Calculated properties

1. hydroxylated α-cristobalite SiO2(101) (single silanols, 4.9 OH/nm²), loss peak (mostly the O-H stretch of weakly hydrogen-bonded OH bonded to Si; the higher in wavenumber of 2 such) in the infrared difference spectrum (after less before, reacting groups only, field normal to the surface, 20 cm-1 line width) of the step O-H* + SiMe3(NEt2) → O-SiMe2(NEt2)* + CH4, supercell cross-section 1.6 nm²: r²SCAN+rVV10 (remark: such values missed their lab check in r2SCAN+rVV10; the product may have lower forms) ω_harm 3773 1/cm